Simulation summary

InAl4As5 (C2, no. 5) was studied in r2SCAN+rVV10, where its E_f equals -0.56 eV/atom. FeCo7 (P-6m2, no. 187) was studied in r²SCAN, where its E_f equals 0.05 eV/atom. SrMgMn2O3Te (I4mm, no. 107) was studied in r²SCAN, where its E_f equals -2.08 eV/atom. Within r2SCAN+rVV10, magnesium silicon arsenide (MgSiAs2) (Pna21, no. 33) is found to have an E_f of -0.41 eV/atom. GaAlTe2 (I-42d, no. 122) was studied in r2SCANh, where its E_f equals -0.31 eV/atom. Within r²SCAN, LaAuRuO4 (Pbam, no. 55) is found to have an E_f of -1.85 eV/atom. AgAuSe (C2/m, no. 12) was studied in r²SCAN, where its E_f equals -0.12 eV/atom. Nb5Co4Ge (R3m, no. 160) was studied in r²SCAN, where its E_f equals -0.03 eV/atom. Ta2ON2 (P-4m2, no. 115) was studied in r²SCAN, where its E_f equals -1.73 eV/atom. BiSi2Se6 (P-1, no. 2) was studied in r²SCAN, where its E_f equals -0.46 eV/atom. SnNb2F12 (P-3) (no spin) was studied in r2SCAN+rVV10, where its E_f equals -3.17 eV/atom. Fe5Co6Si4 (P-4m2, no. 115) was studied in r²SCAN, where its E_f equals -0.34 eV/atom. NiPd2Zn (Fm-3m, no. 225) was studied in r²SCAN, where its E_f equals -0.28 eV/atom. NbSn2Bi (Fmmm) was studied in r2SCAN+rVV10, where its E_f equals 0.06 eV/atom. BiCuNi2O6 (Ibca, no. 73) was studied in r2SCAN+U+rVV10, where its E_f equals -0.96 eV/atom. GaSb3O6 (P21/m, no. 11) was studied in r2SCAN+rVV10, where its E_f equals -1.57 eV/atom.